Cs3NaIn2Br6 (C2/m); r2SCAN+rVV10 shifted to the HSE06 gap; long-wavelength refractive index 1.86; ε_inf 3.46; n at 589 nm 1.93; birefringence in the long-wavelength limit 0.023; birefringence (λ = 589 nm) 0.019; Abbe no. 17